Computed values

According to PBE0-D3(BJ), gaseous ZnEt2(OH2) has a dipole moment of the molecule, μ of 2.29 D, an energy of the highest occupied molecular orbital of -6.22 eV, a computed HOMO–LUMO gap of 5.55 eV, a zero-point energy (ZPE) of 401.2 kJ/mol, a standard molar entropy at 298 K of 431 J/(mol K) and a strongest IR band position (harmonic) of 243 1/cm.
According to r²SCAN, an O atom (bonded to 3 In and 1 Zn; 3.87 Å from the defect) at interstitial H (charge -1; as H on metal; nearest metals In at 1.8 Å, In at 2.0 Å, In at 2.4 Å, In at 3.2 Å and In at 3.6 Å) in amorphous InGaZnO_x (In/Ga/Zn molar ratio 4/1/1) (remark: not checked against measurements; a learned potential made the glass; the structure isn't a minimum in HSE06; usually not the lowest form at this charge; includes a lasting rearrangement of the glass; without the cell's charged background, about 0.2 eV higher per unit of positive charge; with the core hole its sign may differ) has an initial-state contribution to the O 1s binding energy shift from the average over O atoms in the defect-free film of -0.22 eV and an O 1s binding energy shift in the initial-state approximation, relative to the same atom without the defect of -0.07 eV.
According to ωB97M-V//ωB97X-D3(BJ), the protolytic elimination of HF from WF₆ + HI to form WF₅I in the gas phase has an Eckart tunneling correction factor for the highest transition state at 100 °C of 1.5, an Eckart tunneling correction factor for the highest transition state at 200 °C of 1.3, an Eckart tunneling correction factor for the highest transition state at 300 °C of 1.2 and an Eckart tunneling correction factor for the highest transition state at 400 °C of 1.1.
According to rev-vdW-DF2//r²SCAN+rVV10, the reaction NH3(g) + H* → NH2* + H2(g) (exchange with a surface group; the molecule's H atom bonds to the surface group's H atom, and the rest of the molecule stays on the surface) at a surface Ga atom on otherwise bare GaN(101̄0) (slab model with a 1.32 nm² lateral cell) (remark: not checked against measurements) has an Ea (relative to the adsorbed state) of 1.75 eV, a TS energy vs. separated reactants of 0.18 eV and a reverse barrier from the adsorbed products of 0.56 eV.
According to rev-vdW-DF2, an ordered monolayer of the amine C8H19N (R-NH2 → RNH2*, R = octyl) on bare Mo(110) surface (surface density 4.09 molecules per nm², 2 in each cell) has a count of tail torsion angles in the gauche state of 0 per cell, an avg. no. of bonds to substrate of 1 per molecule and a mean bonding distance between nitrogen in the molecule and molybdenum in the surface of 2.33 angstrom.
At the r²SCAN+rVV10//rev-vdW-DF2 level, Al(Me-amd)(C2H5)2 adsorbed on Al-terminated θ-CuAl2(001) (Me-amd: N,N'-dimethylacetamidinate) (remark: the same calculation in rev-vdW-DF2 missed its lab check) shows an adsorption energy E_ads (negative = bound) of -2.00 eV and an E_form using solid Al and CH₄, NH₃ and H₂ gases as references of 5.01 eV.
According to rev-vdW-DF2//r²SCAN+rVV10, the reaction O-H* + O-Hf(NMe2)3* → (O)2Hf(NMe2)2* + HNMe2 (later ligand exchange; following O-H* + Hf(NMe2)4 → O-Hf(NMe2)3* + HNMe2; the grafted Hf is bonded to two O and one OH of the surface) on m-ZrO₂(001) surface hydroxylated with 7.5 bridge-bonded OH per nm² (slab model with a 1.07 nm² lateral cell) (remark: not checked against measurements) has a ΔEr at the best site identified, products at infinite separation of 0.43 eV.
At the LAK on r²SCAN geometries level, an O atom (bonded to 1 In, 1 Ga and 1 Zn; 3.85 Å from the defect) at interstitial H (charge +1; as a hydroxyl; nearest metals In at 2.5 Å, In at 2.5 Å, Zn at 2.6 Å, In at 2.7 Å and In at 2.7 Å) in low-density non-crystalline InGaZnO₄ (mass density 4.75 g/cm³) (remark: such values missed their lab check; a learned potential made the glass) shows a C_Q(¹⁷O) of 3.91 MHz.